Calculated properties

When the reaction cyclo[C(C(CH2)2)CCHC(CH3)CHCH]* → cyclo[C(C(CH)(CH2))CCHC(CH3)CHCH]* + H* on Ru(10-15) is calculated with optB88-vdW//rev-vdW-DF2 (remark: the same calculation in rev-vdW-DF2 missed its lab check), the Ea from the adsorbed reactant is 0.47 eV.